ordered In0.125Ga0.875As in F-43m, n-type carriers by r2SCAN + spin-orbit coupling (remark: The undoped crystal's own electrons and holes change the coefficient by 10 μV/K or more up to 10¹⁸ per cm³ at 900 K, and the second set's often at heavier doping and lower temperature too. Those values hang on the gap, and on giving electrons and holes the same relaxation time. r2SCAN usually makes a gap too narrow. HSE06 gives these bands a gap of 1.00 eV) → S at carrier concentration 1e+18 cm⁻³ and T = 900 K -260 μV/K, S at carrier concentration 1e+19 cm⁻³ and T = 900 K -138 μV/K
Ba3Ge6O12N2 in P-3, n-type carriers by r2SCAN + spin-orbit coupling → S at carrier concentration 1e+18 cm⁻³ and T = 900 K -525 μV/K, S at carrier concentration 1e+19 cm⁻³ and T = 900 K -328 μV/K, S at carrier concentration 1e+20 cm⁻³ and T = 900 K -148 μV/K
Al4BaO7 in Pnma, hole carriers by r2SCAN + spin-orbit coupling (remark: The holes are so heavy that they may hop rather than move in bands, which the calculation assumes) → S at carrier concentration 1e+18 cm⁻³ and T = 900 K 854 μV/K, S at carrier concentration 1e+19 cm⁻³ and T = 900 K 656 μV/K, S at carrier concentration 1e+20 cm⁻³ and T = 900 K 457 μV/K, S at carrier concentration 1e+21 cm⁻³ and T = 900 K 258 μV/K
Mg6Bi2PN in Fm-3m, holes by r2SCAN + spin-orbit coupling (remark: The undoped crystal's own electrons and holes change the coefficient by 10 μV/K or more up to 10¹⁸ per cm³ at 600 K and up to 10¹⁹ at 900 K, and the second set's often at heavier doping and lower temperature too. Those values hang on the gap, and on giving electrons and holes the same relaxation time. r2SCAN usually makes a gap too narrow. HSE06 gives these bands a gap of 0.61 eV) → S at carrier concentration 1e+18 cm⁻³ and T = 900 K 67 μV/K, S at carrier concentration 1e+19 cm⁻³ and T = 900 K 342 μV/K, S at carrier concentration 1e+20 cm⁻³ and T = 900 K 192 μV/K, S at carrier concentration 1e+21 cm⁻³ and T = 900 K 104 μV/K
calcium ferrite-type magnesium aluminate, n-type carriers by r2SCAN + spin-orbit coupling → S at carrier concentration 1e+18 cm⁻³ and T = 900 K -517 μV/K, S at carrier concentration 1e+19 cm⁻³ and T = 900 K -321 μV/K, S at carrier concentration 1e+20 cm⁻³ and T = 900 K -142 μV/K
C4H6N11NaO2 in C2/c, n-type carriers by r2SCAN + spin-orbit coupling → S at carrier concentration 1e+18 cm⁻³ and T = 900 K -777 μV/K, S at carrier concentration 1e+19 cm⁻³ and T = 900 K -579 μV/K, S at carrier concentration 1e+20 cm⁻³ and T = 900 K -380 μV/K, S at carrier concentration 1e+21 cm⁻³ and T = 900 K -178 μV/K
Ag3ScP2O8 in C2/m, hole carriers by HSE06 + spin-orbit coupling (remark: The holes are so heavy that they may hop rather than move in bands, which the calculation assumes) → S at carrier concentration 1e+18 cm⁻³ and T = 900 K 814 μV/K, S at carrier concentration 1e+19 cm⁻³ and T = 900 K 615 μV/K, S at carrier concentration 1e+20 cm⁻³ and T = 900 K 416 μV/K, S at carrier concentration 1e+21 cm⁻³ and T = 900 K 212 μV/K
niobium oxytribromide in P-421m, n-type carriers by r2SCAN + spin-orbit coupling (remark: The electrons are so heavy that they may hop rather than move in bands, which the calculation assumes) → S at carrier concentration 1e+18 cm⁻³ and T = 900 K -807 μV/K, S at carrier concentration 1e+19 cm⁻³ and T = 900 K -609 μV/K, S at carrier concentration 1e+20 cm⁻³ and T = 900 K -411 μV/K, S at carrier concentration 1e+21 cm⁻³ and T = 900 K -218 μV/K